crystal & space group & case & method & remark & result \\
\hline
PdCuZnAl & F-43m & (110) surface, 6.3 Å film & r2SCAN & doubtful: the k-mesh, or the interpolation on it, may be too coarse & work function 4.8 eV \\
NbTi2Te5Se & Cm & - & r²SCAN+rVV10 & - & density of states within about 0.4 eV of the Fermi level 0.523 states/eV per atom; energy of mixing from NbTi2Te6 and NbTi2Se6 in the C2/m structure 0.546 meV/atom \\